1. Ag$_{4}$Co$_{3}$IrTe$_{8}$ (space group R$\bar{3}$m): r2SCAN+rVV10 cell volume per atom 25.2 A^3/atom
2. Mg2Cd3S4Te (space group R3m): r2SCAN lattice parameter along the a axis 4.202 angstrom, lattice parameter c 51.62 angstrom, D$_{calc}$ 4.050 g/cm³, nearest-neighbor distance averaged over all atoms 2.537 angstrom
3. Ba$_{2}$InGaO$_{5}$ (space group Cm), (001)-plane biaxial strain: +0.5%: r2SCAN lattice parameter along the a axis 11.42 angstrom, lattice parameter b 4.250 angstrom, lattice parameter c 6.261 angstrom, D$_{calc}$ 6.128 g/cm³, nearest-neighbor distance averaged over all atoms 2.101 angstrom, shortest Ga nearest-neighbour distance 1.830 angstrom
4. CuIn$_{2}$SbSe$_{2}$ (space group I$\bar{4}$m2): MACE-MPA-0 (machine-learned potential) VRH shear modulus G 17.64 GPa, Young's modulus E in the Hill approximation 46.93 GPa, second-order elastic constant C$_{11}$ 76.10 GPa, second-order elastic constant C$_{12}$ 27.23 GPa, second-order elastic constant C$_{13}$ 38.76 GPa, second-order elastic constant C$_{33}$ 54.93 GPa